{"formula": "charge-compensated Ga/Sc co-doped polar orthorhombic ZrO₂ (Pca2_1) with Ga on 6.25% and Sc on 6.25% of cation sites and vacancies on 3.12% of O sites", "case": "zero external stress, random alloy modelled by one Zr₂₈Ga₂Sc₂O₆₂ SQS", "xc": "DFT (PBEsol)", "remark": "not checked against measurements; the polar phase is strongly distorted", "mean optical permittivity": 5.35}
{"formula": "elementary reaction TiBr₄* → TiBr₃* + Br* on the Si-terminated (111) surface of C54-phase TiSi₂ at a preadsorbed Cl coverage of 10.3 nm⁻²", "case": "supercell area of 1.36 nm²", "xc": "harmonic transition-state theory on rev-vdW-DF2", "remark": "this method missed its lab check on clean surfaces' barriers; the layer has a lower arrangement that the search missed; the saddle has no imaginary mode on a rigid slab; the surface itself rearranges; counts from the reactant's rearranged layer; the top may be too high, as its layer is in a higher form than the reactant's; may include a further rebuilding of the surface; may be too fast, as any rise to the separated fragments isn't counted", "log10 of the reaction probability per collision from the gas (300 °C, if the layer doesn't block it)": -10.6}
{"formula": "gas-phase reaction between MoF₆ and atomic H yielding MoF₅ and HF by abstraction", "xc": "CCSD(T)//ωB97X-D3(BJ)", "remark": "the same calculation in ωB97M-V missed its lab check on transition metals' reaction enthalpies", "reaction enthalpy at 298 K [kJ/mol]": -213.4}
{"formula": "gas-phase reaction As(NMe2)2 → As(NMe2) + NMe2", "xc": "ωB97M(2)//PBE0-D3(BJ)", "remark": "not checked against measurements; a ground state's spin is unsure", "bond dissociation enthalpy at 298 K [kJ/mol]": 237.7}
{"formula": "transition state of the gas-phase reaction HfCpCl3 + HOSiH2OSiH2OH → Hf(OSiH2OSiH2OH)CpCl2 + HCl", "case": "singlet path; path: proton relay through the neighboring OH; second reactant: a molecular model of a pair of neighbouring silanols; surface modeled: silica", "xc": "ωB97X-D3(BJ)", "Hf-Cl distance (breaking bond) [Å]": 2.74, "Hf-Cl Mayer bond order (breaking bond)": 0.47, "H-O distance (shorter breaking bond) [Å]": 1.29, "H-O Mayer bond order (shorter breaking bond)": 0.34, "H-O distance (longer breaking bond) [Å]": 1.73, "H-O Mayer bond order (longer breaking bond)": 0.09}
{"formula": "gas-phase reaction SbCl2(hmds) → SbCl2 + hmds", "case": "hmds: bis(trimethylsilyl)amido", "xc": "r²SCAN-D4//PBE0-D3(BJ)", "remark": "not checked against measurements", "bond dissociation enthalpy at 298 K [kJ/mol]": 282.1}
{"formula": "Ru(10-11) with adsorbed RuO₃", "xc": "rev-vdW-DF2", "remark": "this method missed its lab check on binding energies", "harmonic free energy of adsorption at 10 Pa (200 °C) [eV]": -4.22, "harmonic free energy of adsorption at 10 Pa (300 °C) [eV]": -3.93, "harmonic free energy of adsorption at 10 Pa (400 °C) [eV]": -3.64}
{"formula": "electron-attachment-induced fragmentation of vapor-phase AsO(OH) into As(OH)⁻ and neutral O", "xc": "r²SCAN-D4//ωB97X-D3(BJ)", "remark": "not checked against measurements", "thermochemical threshold energy at 0 K [eV]": 4.85}
{"formula": "chlorinated m-HfO₂(-111) with 9.2 Cl/nm²", "case": "ligand transfer Cl* + Hacac → acac* + HCl, which hands acac to a top Hf atom (originally bonded to 4 O and 3 Cl), 1.31 nm² supercell", "xc": "transition-state theory on rev-vdW-DF2//r²SCAN+rVV10", "remark": "r2SCAN+rVV10 missed its lab check on barriers; a higher saddle may lie on the way; a lower path may exist; includes the strain of a crowded layer", "log10 of the rate of crossing the barrier in s⁻¹ (from the gas at 1 Torr, per free site, 150 °C)": -9.0, "log10 of the rate of crossing the barrier in s⁻¹ (from the gas at 1 Torr, per free site, 250 °C)": -7.3, "log10 of the rate of crossing the barrier in s⁻¹ (from the gas at 1 Torr, per free site, 350 °C)": -6.1, "log10 of the rate constant of crossing the barrier in s⁻¹ (from the adsorbed state, 150 °C)": -1.7, "log10 of the rate constant of crossing the barrier in s⁻¹ (from the adsorbed state, 250 °C)": 1.0, "log10 of the rate constant of crossing the barrier in s⁻¹ (from the adsorbed state, 350 °C)": 2.8}
{"formula": "CaF₂(111) surface", "case": "reaction Ca* + 2 F* + HBr(g) → Ca vacancy + CaFBr(g) + HF(g) at a top Ca atom (originally bonded to 7 F), 1.52 nm² supercell", "xc": "rev-vdW-DF2//r²SCAN+rVV10", "remark": "r2SCAN+rVV10 missed its lab check on which materials etch", "overall reaction energy per atom removed [eV]": 5.66}
{"formula": "C_O near the a-SiO₂/a-InGaZnO₄ interface (model 2)", "case": "4.0 Å into the a-InGaZnO₄ from interface 1", "xc": "HISS", "remark": "one site in one model; one charge is only metastable; includes a wider rearrangement of the stack; an unsure charge correction; the same calculation in HSE06 missed its lab check", "transition level above valence band of amorphous InGaZnO4 (+4/+3) [eV]": 5.07}
{"formula": "reaction RhCp(CO)2* + O* → RhCp(CO)* + CO2* on Rh(111) precovered with 10.2 O per nm²", "case": "supercell area of 1.57 nm²", "xc": "harmonic transition-state theory on optB88-vdW//rev-vdW-DF2", "remark": "the same calculation in rev-vdW-DF2 missed its lab check on clean surfaces' barriers; may be too fast, as any rise to the separated fragments isn't counted", "log10 of the forward rate constant in s⁻¹ (200 °C, per site at unit coverages)": 0.7, "log10 of the forward rate constant in s⁻¹ (300 °C, per site at unit coverages)": 2.9, "log10 of the forward rate constant in s⁻¹ (400 °C, per site at unit coverages)": 4.4}